DFT results

Formula  Case  Theory  Remark  Core-level N 1s binding energy (from the vacuum level of the adsorbate-free surface, calibrated to one measured line) [eV]
aminated monoclinic HfO2(001) with 3.8 × 10¹⁴ cm⁻² bridging NH2 and 3.8 × 10¹⁴ cm⁻² bridging OH  N atom (in C8H25N4Sn; bonded to H, 2 C and Sn; donating an H bond to O) of reacted Sn(NMe2)4 (turned into C8H25N4Sn (with H from the slab, on Hf and N)), surface concentration Γ = 0.95 nm⁻²  r2SCAN ΔSCF on r2SCAN+rVV10 geometries  its lab check passed, but had no case like this; the surface is metastable, as it has a lower form; other products may be lower  404.35